Calculated properties

Ba₃IrC₃N₃ (P6₃/m, #176), (0001) facet, 11.4 Å slab by N12-SX → CBM depth below vacuum 1.36 eV
ScOBr (scandium oxybromide), titanium-on-scandium substitution in a sheet, 1 out of 8 by HSE06 hybrid DFT → CBM depth below vacuum 3.75 eV
Zr₂Sn₃S₇Se₃ (Cm, #8), free-standing 2D crystal, N = 2 layers by TM → CBM depth below vacuum 5.28 eV
TlAt (thallium astatide) (Fm3̄m, #225), (0 0 1) facet, 10.5 Å slab by HSE06 hybrid DFT → CBM depth below vacuum 2.96 eV
Gd₂OS₂ (P2₁/c, #14), (1 1 0) facet, 10.6 Å slab by HSE06 hybrid DFT → CBM depth below vacuum 2.36 eV
AlSnO3 (P-31m), (10-10) surface, 8.6 Å film by DFT-LDA → CBM depth below vacuum 5.26 eV
Cs₂PdS₂ (Immm, #71), (0 1 0) facet, 7.4 Å slab by r²SCAN+SOC → CBM depth below vacuum 2.12 eV
In2Al2PAs3 (P3m1), (11-20) surface, 8.2 Å film by r2SCAN meta-GGA → CBM depth below vacuum 3.64 eV
Pb₂SnS₃ (Pmmn, #59), (0 0 1) facet, 11.8 Å slab by DFT (PBEsol) → CBM depth below vacuum 3.34 eV
Bi₂O₂S (bismuth oxysulfide) (Pnnm, #58), (0 0 1) facet, 9.5 Å slab by HISS → CBM depth below vacuum 3.82 eV
PbSbO₂I (P2₁/m, #11), (1 1 0) facet, 11.0 Å slab by MS0 → CBM depth below vacuum 3.44 eV
Sb₂SSe₂ (R3m, #160), free-standing 2D crystal, N = 2 layers by HSE06+D3 (remark: doubtful) → CBM depth below vacuum 5.40 eV